| Compound | Theory | Remark | log10 of the thermal desorption rate constant k_des in s⁻¹ at 200 °C | log10 of the thermal desorption rate constant k_des in s⁻¹ at 300 °C | log10 of the thermal desorption rate constant k_des in s⁻¹ at 400 °C |
|---|---|---|---|---|---|
| RuCl3 adsorbed on Ru/Si-terminated CsCl-type RuSi(110) | detailed balance with unit sticking on optB88-vdW//rev-vdW-DF2 | the same calculation in rev-vdW-DF2 missed its lab check on binding energies | -25.4 | -17.7 | -12.2 |
| SiBr4 adsorbed on Si-terminated NbSi2(10-12) | detailed balance with unit sticking on rev-vdW-DF2 | this method missed its lab check on binding energies | 11.8 | 12.6 | 13.0 |
| BH2OC(CH3)(CHC(CH3)(O)) surface species on Co(0001) | detailed balance with unit sticking on r2SCAN+rVV10//rev-vdW-DF2 | the same calculation in rev-vdW-DF2 missed its lab check on binding energies | -1.8 | 1.9 | 4.4 |
| WBr3 adsorbed on Si-terminated tetragonal WSi2(112) | detailed balance with unit sticking on RPBE//rev-vdW-DF2 | the same calculation in rev-vdW-DF2 missed its lab check on binding energies | -24.8 | -17.3 | -12.1 |
| MoOBr/MoSi2(10-11) (hexagonal phase, Si termination) | detailed balance with unit sticking on RPBE//rev-vdW-DF2 | the same calculation in rev-vdW-DF2 missed its lab check on binding energies | -22.3 | -15.1 | -10.1 |
| SiH2I2(ads) on CoSi2(111) with Si termination | detailed balance with unit sticking on rev-vdW-DF2 | this method missed its lab check on binding energies | 11.8 | 12.5 | 13.1 |
| atomic I adsorbed on Al/Rh-terminated RhAl(110) | detailed balance with unit sticking on r2SCAN+rVV10//rev-vdW-DF2 | the same calculation in rev-vdW-DF2 missed its lab check on binding energies | -20.5 | -14.5 | -10.3 |
| BH2F on W(110) | detailed balance with unit sticking on optB88-vdW//rev-vdW-DF2 | the same calculation in rev-vdW-DF2 missed its lab check on binding energies | -4.8 | -1.0 | 1.6 |
| AlCp adsorbed on Al/Ni-terminated NiAl(110) | detailed balance with unit sticking on rev-vdW-DF2 | this method missed its lab check on binding energies | -7.9 | -3.7 | -0.9 |
| CH3I adsorbed on the Si/Ti-terminated Ti5Si3(0001) surface | detailed balance with unit sticking on RPBE//rev-vdW-DF2 | the same calculation in rev-vdW-DF2 missed its lab check on binding energies; its magnetic state may differ from rev-vdW-DF2's; the program warned about an electronic state; some starts fell apart, so it may be short-lived | 10.1 | 10.8 | 11.4 |
| CH3CH(CH3)CH2CH(CH3)CH3 on Ru(10-15) | detailed balance with unit sticking on rev-vdW-DF2 | this method missed its lab check on binding energies | 5.6 | 7.6 | 9.0 |
| cyclo-C(CH2CH3)CH2CH2CHCHCH adsorbed on Mo(111) | detailed balance with unit sticking on optB88-vdW//rev-vdW-DF2 | the same calculation in rev-vdW-DF2 missed its lab check on binding energies | -8.0 | -3.4 | -0.1 |
| O2 adsorbed on an aluminum-terminated γ-TiAl(110) slab | detailed balance with unit sticking on optB88-vdW//rev-vdW-DF2 | the same calculation in rev-vdW-DF2 missed its lab check on binding energies; a stray imaginary mode, so a lower structure may lie near; some starts fell apart, so it may be short-lived | -7.0 | -3.1 | -0.4 |
| surface-bound H2O on (210)-oriented HfSi (silicon termination, axial lengths b < c < a) | detailed balance with unit sticking on optB88-vdW//rev-vdW-DF2 | the same calculation in rev-vdW-DF2 missed its lab check on binding energies | 5.6 | 7.2 | 8.3 |
| SiF3I adsorbed on Ni-terminated δ-Ni2Si(100) (axes b < a < c) | detailed balance with unit sticking on optB88-vdW//rev-vdW-DF2 | the same calculation in rev-vdW-DF2 missed its lab check on binding energies | 8.0 | 9.3 | 10.3 |
| HI adsorbed on Mo/N-terminated β-Mo2N(001) | detailed balance with unit sticking on rev-vdW-DF2 | this method missed its lab check on binding energies | 6.3 | 7.8 | 8.8 |